Computed values

Q: What does ωB97M-V//ωB97X-D3(BJ) give for gaseous SiH(PH3) (name: hydrido(phosphine)silicon) (remark: not checked against measurements)?
A: The adiabatic electron affinity is 0.66 eV.

Task: estimate the ωB97M-V//ωB97X-D3(BJ) result for gaseous Hf(SiH3)3 (name: tris(silyl)hafnium) (remark: not checked against measurements; a ground state's spin is unsure; spin-contaminated).
Answer: adiabatic electron affinity 1.77 eV

Task: estimate the CCSD(T)//ωB97X-D3(BJ) result for gaseous Ir(O2CH)2 (name: bis(formato)iridium) (remark: not checked against measurements; a ground state's spin is unsure).
Answer: adiabatic electron affinity 1.62 eV and anion vertical detachment energy 1.78 eV

Task: estimate the PBE0-D3(BJ)//ωB97X-D3(BJ) result for gaseous RuCpMe (name: (cyclopentadienyl)(methyl)ruthenium) (remark: not checked against measurements; a ground state's spin is unsure).
Answer: adiabatic electron affinity 0.35 eV and anion vertical detachment energy 0.60 eV

Q: What does r²SCAN-D4//ωB97X-D3(BJ) give for gaseous ZnH(NHtBu) (name: (tert-butylamido)hydridozinc) (remark: not checked against measurements; the ion is at best metastable)?
A: The adiabatic electron affinity is -0.18 eV and the anion vertical detachment energy is 0.65 eV.

Task: estimate the B2GP-PLYP-D3(BJ)//ωB97X-D3(BJ) result for gaseous CF2ClCF2Cl (name: 1,2-dichlorotetrafluoroethane) (remark: not checked against measurements).
Answer: adiabatic electron affinity (the anion is much stretched) 0.78 eV and anion vertical detachment energy (the anion is much stretched) 3.03 eV

Task: estimate the ωB97M-V//ωB97X-D3(BJ) result for gaseous CH3C(CH2)CO2 (remark: not checked against measurements).
Answer: adiabatic electron affinity 3.41 eV

Task: estimate the ωB97M-V//ωB97X-D3(BJ) result for gaseous dmp (name: 3-dimethylaminopropyl radical).
Answer: adiabatic electron affinity 0.04 eV

Task: estimate the B2GP-PLYP-D3(BJ)//ωB97X-D3(BJ) result for gaseous MgH2 (name: magnesium dihydride) (remark: not checked against measurements; the ion is at best metastable).
Answer: adiabatic electron affinity 0.04 eV and anion vertical detachment energy 0.55 eV

Q: What does B2GP-PLYP-D3(BJ)//ωB97X-D3(BJ) give for gaseous SiHEt2 (name: diethylhydridosilicon)?
A: The adiabatic electron affinity is 0.94 eV.

Q: What does ωB97M-V//ωB97X-D3(BJ) give for gaseous CH3OCH2CH(CH3)OCO (remark: not checked against measurements)?
A: The adiabatic electron affinity is 1.52 eV.

Task: estimate the CCSD(T)//ωB97X-D3(BJ) result for gaseous RuH3 (name: ruthenium trihydride) (remark: not checked against measurements; a ground state's spin is unsure).
Answer: adiabatic electron affinity 1.10 eV and anion vertical detachment energy 1.08 eV

Q: What does CCSD(T)//ωB97X-D3(BJ) give for gaseous GaMe3(PH3) (name: trimethyl(phosphine)gallium) (remark: not checked against measurements; the ion is at best metastable; a dipole-bound anion wouldn't show in this basis)?
A: The adiabatic electron affinity is -0.24 eV.

Task: estimate the CCSD(T)//ωB97X-D3(BJ) result for gaseous GaO (name: gallium monoxide).
Answer: adiabatic electron affinity 2.64 eV

Q: What does PBE0-D3(BJ)//ωB97X-D3(BJ) give for gaseous Hf(NH2)2 (name: diamidohafnium) (remark: not checked against measurements; the spin-orbit correction may lower a closed shell slightly too much; more diffuse functions might bind the anion more)?
A: The adiabatic electron affinity is 0.21 eV.

Q: What does r²SCAN-D4//ωB97X-D3(BJ) give for gaseous SnMe3(GeH3) (name: (germyl)trimethyltin) (remark: not checked against measurements; the ion is at best metastable)?
A: The adiabatic electron affinity is 0.06 eV and the anion vertical detachment energy is 1.20 eV.

Task: estimate the ωB97M-V//ωB97X-D3(BJ) result for gaseous SiH(iPr) (name: hydrido(isopropyl)silicon) (remark: not checked against measurements).
Answer: adiabatic electron affinity 0.71 eV

Task: estimate the ωB97M-V//ωB97X-D3(BJ) result for gaseous NbMe (name: methylniobium) (remark: not checked against measurements; a ground state's spin is unsure).
Answer: adiabatic electron affinity 0.67 eV and anion vertical detachment energy 0.67 eV

Q: What does r²SCAN-D4//ωB97X-D3(BJ) give for gaseous pyrazine (remark: this method's mean absolute error is over its lab check's limit; more diffuse functions might bind the anion more; the ion is at best metastable)?
A: The adiabatic electron affinity is 0.10 eV.

Q: What does r²SCAN-D4//ωB97X-D3(BJ) give for gaseous Hf(NMe2)(OEt) (name: (dimethylamido)(ethoxo)hafnium) (remark: not checked against measurements; more diffuse functions might bind the anion more)?
A: The adiabatic electron affinity is 0.37 eV and the anion vertical detachment energy is 0.57 eV.

Q: What does B2GP-PLYP-D3(BJ)//ωB97X-D3(BJ) give for gaseous SiF2I2 (name: difluorodiiodosilane) (remark: not checked against measurements)?
A: The adiabatic electron affinity is 1.30 eV and the anion vertical detachment energy is 2.66 eV.

Q: What does ωB97M-V//ωB97X-D3(BJ) give for gaseous BH2(thf) (name: dihydrido(tetrahydrofuran)boron) (remark: not checked against measurements; the ion is at best metastable; a ground state's spin is unsure)?
A: The adiabatic electron affinity (the anion is in loosely held pieces) is -0.47 eV.

Task: estimate the PBE0-D3(BJ)//ωB97X-D3(BJ) result for gaseous GeH3(OtBu) (name: (tert-butoxy)germane) (remark: not checked against measurements; the ion is at best metastable).
Answer: adiabatic electron affinity -0.57 eV and anion vertical detachment energy 1.21 eV

Q: What does ωB97M-V//ωB97X-D3(BJ) give for gaseous AlH2(NiPr2) (name: (diisopropylamido)dihydridoaluminium) (remark: not checked against measurements; the ion is at best metastable)?
A: The adiabatic electron affinity is -0.13 eV and the anion vertical detachment energy is 0.55 eV.

Task: estimate the CCSD(T)//ωB97X-D3(BJ) result for gaseous AlH(NEtMe2) (name: (ethyldimethylamine)hydridoaluminium) (remark: not checked against measurements; more diffuse functions might bind the anion more; the ion is at best metastable; a dipole-bound anion wouldn't show in this basis).
Answer: adiabatic electron affinity (the anion is in loosely held pieces) -0.36 eV

Task: estimate the r²SCAN-D4//ωB97X-D3(BJ) result for gaseous OsCp (name: (cyclopentadienyl)osmium) (remark: not checked against measurements; a structure keeps a stray imaginary mode; a ground state's spin is unsure).
Answer: adiabatic electron affinity 0.84 eV

Task: estimate the PBE0-D3(BJ)//ωB97X-D3(BJ) result for gaseous CoF2(NH2) (name: amidodifluorocobalt) (remark: not checked against measurements; a structure keeps a stray imaginary mode).
Answer: adiabatic electron affinity 2.66 eV

Q: What does CCSD(T)//ωB97X-D3(BJ) give for gaseous Fe(CO)2 (name: dicarbonyliron) (remark: not checked against measurements; spin-contaminated; a ground state's spin is unsure)?
A: The adiabatic electron affinity is 0.84 eV.

Task: estimate the ωB97M-V//ωB97X-D3(BJ) result for gaseous C4HF6 (SMILES FC1(F)[CH]C(F)(F)C1(F)F) (remark: not checked against measurements).
Answer: adiabatic electron affinity 3.14 eV

Task: estimate the ωB97M-V//ωB97X-D3(BJ) result for gaseous BH(CF3) (name: hydrido(trifluoromethyl)boron) (remark: not checked against measurements; a ground state's spin is unsure).
Answer: adiabatic electron affinity 1.20 eV

Task: estimate the ωB97M-V//ωB97X-D3(BJ) result for gaseous ZnCl(PMe3) (name: chloro(trimethylphosphine)zinc) (remark: not checked against measurements).
Answer: adiabatic electron affinity (the anion is in loosely held pieces) 1.70 eV

Q: What does ωB97M-V//ωB97X-D3(BJ) give for gaseous TaCl4(OH2) (name: aquatetrachlorotantalum) (remark: not checked against measurements)?
A: The adiabatic electron affinity is 1.75 eV.